First-principles data

Formula & Space group & Case & Method & Result \\
\hline
In3PAs2 & Immm & - & r2SCAN & density of states within about 0.2 eV of the Fermi energy 0.526 states/eV per atom \\
L12 NbRu3 & - & +1.2% uniaxial strain along [110] & vdW-DF3-opt1 & density of states within about 0.2 eV of the Fermi energy 1.151 states/eV per atom; mean Fermi velocity ⟨vF⟩ 4.678 10⁵ m/s \\
MgZnSSe & P2/m & - & PBEsol & density of states within about 0.2 eV of the Fermi energy 0.176 states/eV per atom \\
Pb2Si7C & R3m & - & r2SCAN & density of states within about 0.2 eV of the Fermi energy 0.136 states/eV per atom \\
Sb2Ga2Se3Te3 & P2/m & +5.4% shear strain between [010] and [100] & rev-vdW-DF2 & density of states within about 0.2 eV of the Fermi energy 0.360 states/eV per atom; strain energy Es 6.237 meV atom⁻¹; shear stress 1.324 GPa \\
Co2Ag2Ir3 & Cm & - & PBEsol & density of states within about 0.2 eV of the Fermi energy 1.144 states/eV per atom; spin polarisation near the Fermi level -13.23 %; maximum local spin moment 1.685 μB \\
Rh4CoSi2 & R-3m & - & r2SCAN & density of states within about 0.2 eV of the Fermi energy 0.489 states/eV per atom; spin polarisation near the Fermi level -14.68 %; arithmetic mean of the Voigt and Reuss shear moduli 86.06 GPa; E_VRH 229.3 GPa; elastic stiffness constant C11 339.9 GPa; elastic stiffness constant C12 186.9 GPa \\
Ba2IrO4 & I4/mmm & +1.6% biaxial strain in the (100) plane, other dimensions held & r2SCAN & density of states within about 0.2 eV of the Fermi energy 0.522 states/eV per atom; average in-plane normal stress (+ tensile, − compressive) 3.931 GPa \\
V3S5Se & P3m1 & - & LDA & density of states within about 0.2 eV of the Fermi energy 0.841 states/eV per atom; spin polarisation near the Fermi level -18.37 %; maximum local spin moment 0.492 μB \\
Nb2VSi2 & P4/mbm & - & r2SCAN & density of states within about 0.2 eV of the Fermi energy 0.675 states/eV per atom \\
Cr2Ru3Ga & P4/mmm & - & PBEsol & density of states within about 0.2 eV of the Fermi energy 0.915 states/eV per atom; spin polarisation near the Fermi level 64.52 %; arithmetic mean of the Voigt and Reuss shear moduli 108.5 GPa; E_VRH 283.7 GPa; elastic stiffness constant C11 350.0 GPa; elastic stiffness constant C12 159.0 GPa \\
Cd3SnO & Pm-3m & on the lattice of Ca3SnO & AM05 & density of states within about 0.2 eV of the Fermi energy 0.451 states/eV per atom \\
Ti2Nb3Ru5 & P4/mmm & +3% shear strain between [001] and [110] & TM & density of states within about 0.2 eV of the Fermi energy 0.909 states/eV per atom \\
TiSnSe2Te2 & P2/m & - & MGGAC & density of states within about 0.2 eV of the Fermi energy 0.344 states/eV per atom \\
CoPdSi & P4/nmm & - & MS-B86bl & density of states within about 0.2 eV of the Fermi energy 0.458 states/eV per atom \\
ZnInPO & Pmc2_1 & -1.5% uniaxial strain along [100] & r2SCAN & density of states within about 0.2 eV of the Fermi energy 0.051 states/eV per atom; strain energy Es 1.382 meV atom⁻¹; uniaxial stress (tension positive) -1.672 GPa \\
TiNb2Sn & P4_2/mmc & - & AM05 & density of states within about 0.2 eV of the Fermi energy 1.589 states/eV per atom \\
PdCu2Te6 & P-31m & - & SCAN & density of states within about 0.2 eV of the Fermi energy 0.515 states/eV per atom \\
ruthenium & - & - & HSE06 & density of states within about 0.2 eV of the Fermi energy 0.597 states/eV per atom; mean Fermi velocity ⟨vF⟩ 9.110 10⁵ m/s \\
Mn2Ir3Ge & P-3m1 & at 6 GPa & r2SCAN+rVV10 & density of states within about 0.2 eV of the Fermi energy 0.305 states/eV per atom; spin polarisation near the Fermi level 99.84 %; maximum local spin moment 3.766 μB \\
TaHf2Se6 & C2/m & - & rVV10 & density of states within about 0.2 eV of the Fermi energy 0.342 states/eV per atom \\
Hf3TiCr2Si4 & Amm2 & +2% uniaxial strain along [100] & LDA & density of states within about 0.2 eV of the Fermi energy 0.566 states/eV per atom \\
MgCu2WN4 & I-42m & -1.5% uniaxial strain along [100] & r2SCAN & density of states within about 0.2 eV of the Fermi energy 0.630 states/eV per atom; strain energy Es 0.654 meV atom⁻¹; uniaxial stress (tension positive) -1.182 GPa \\
CoCu3Al4 & P4/mmm & - & rMS-RPBEl & density of states within about 0.2 eV of the Fermi energy 0.225 states/eV per atom; spin polarisation near the Fermi level 10.77 %; maximum local spin moment 0.738 μB \\